We ran r2SCAN on In7Ga8Al16IrO48 (space group #1) and found that its magnetic moment is 0.00 μB/atom.

When ZrIr3B4 (space group #176) is calculated with r2SCAN, the magnetic moment is 0.00 μB/atom.

When Fe3Co4Al (space group P4/mmm) is calculated with r2SCAN, the magnetic moment is 1.87 μB/atom.

We ran r2SCAN on PbAu2O4 (space group I41/a) and found that its magnetic moment is 0.00 μB/atom.

We ran r2SCAN on Li8TlPb2BiO12 (space group C2) and found that its magnetic moment is 0.00 μB/atom.

We ran r2SCAN on ScTi4N6 (space group Cmcm) and found that its magnetic moment is 0.00 μB/atom.

When Ga3Sn4Sb3O20 (space group #35) is calculated with LDA, the magnetic moment is 0.00 μB/atom.

When Rh2PdIn2S2 (space group #12) is calculated with HSE06, the magnetic moment is 0.00 μB/atom.

When AcO (space group R3m) is calculated with r2SCAN+rVV10 (remark: the magnetic order is undecided), the magnetic moment is 0.04 μB/atom.

When BN (space group #156) is calculated with r2SCAN+rVV10, the magnetic moment is 0.00 μB/atom.

When RhRu3Te8 (space group R-3) is calculated with r2SCAN, the magnetic moment is 0.00 μB/atom.

When Cs2AuN3 (space group P4/mbm) is calculated with r2SCAN+rVV10, the magnetic moment is 0.00 μB/atom.